Simulation summary

amorphous multicomponent oxide with In, Ga and Zn cations in a mole ratio of 1:3:6, 42 Zn atoms, pristine, quenched model 6 / r2SCAN with semicore states (remark: such values missed their lab check; a learned potential made the glass) / average absolute nuclear quadrupole coupling constant C_Q of ⁶⁷Zn across all sites 22.4 MHz / average absolute ⁶⁷Zn NQCC (C_Q) across the 37 sites bonded to 4 O atoms 22.8 MHz / average absolute ⁶⁷Zn NQCC (C_Q) across the 4 sites bonded to 5 O atoms 20.5 MHz